Calculated properties

Ti2PtTe4 (P2/m, monoclinic)
functional: r²SCAN+rVV10
remark: the magnetic order is undecided
largest atomic moment: 0.08 μB
magnetisation: 0.00 T
size of the spin polarisation at Fermi level: 9 %
lead of parallel spins over the best other order: 0.0 meV per magnetic atom

CoSr2N2 (I4/mmm, tetragonal)
functional: r2SCAN meta-GGA
largest atomic moment: 2.06 μB
magnetisation: 0.00 T
lead of parallel spins over the best other order: -11 meV per magnetic atom

Ir2CrO7 (C2/c, monoclinic)
functional: r²SCAN+rVV10
largest atomic moment: 1.96 μB
magnetisation: 0.24 T
size of the spin polarisation at Fermi level: 34 %
lead of parallel spins over the best other order: 31 meV per magnetic atom

GaSc2Fe3O9 (P-3c1, trigonal)
functional: r²SCAN+U
largest atomic moment: 3.80 μB
magnetisation: 0.00 T
lead of parallel spins over the best other order: -207 meV per magnetic atom

In4Cd3Co3 (R-3m, rhombohedral)
functional: r2SCAN meta-GGA
remark: the magnetic order is undecided
largest atomic moment: 1.69 μB
magnetisation: 0.27 T
size of the spin polarisation at Fermi level: 19 %
lead of parallel spins over the best other order: 0.6 meV per magnetic atom

Sc2SrO2 (P4/mmm, tetragonal)
functional: r2SCAN meta-GGA
largest atomic moment: 0.11 μB
magnetisation: 0.00 T
size of the spin polarisation at Fermi level: 0.00 %

CrMnLiO4 (P3121, trigonal)
functional: r²SCAN+U
largest atomic moment: 2.72 μB
magnetisation: 0.00 T
lead of parallel spins over the best other order: -4 meV per magnetic atom

Zn5PdCo4 (P21, monoclinic)
functional: r2SCAN meta-GGA
largest atomic moment: 1.77 μB
magnetisation: 0.59 T
size of the spin polarisation at Fermi level: 34 %
lead of parallel spins over the best other order: 38 meV per magnetic atom

MoCo3Ni3 (P21/m)
functional: r2SCAN meta-GGA
remark: the magnetic order is undecided
largest atomic moment: 2.00 μB
magnetisation: 0.88 T
size of the spin polarisation at Fermi level: 31 %
lead of parallel spins over the best other order: 1 meV per magnetic atom

MoOCl3 (P-421m)
functional: r²SCAN+U+rVV10
remark: the magnetic order is undecided
largest atomic moment: 0.42 μB
magnetisation: 0.00 T
lead of parallel spins over the best other order: 0.0 meV per magnetic atom

PdCu4O5 (P42/m, tetragonal)
functional: HSE06 hybrid DFT
largest atomic moment: 0.71 μB
magnetisation: 0.00 T
lead of parallel spins over the best other order: -14 meV per magnetic atom

Ni2IrO5 (P-1)
functional: HSE06 hybrid DFT
largest atomic moment: 1.66 μB
magnetisation: 0.00 T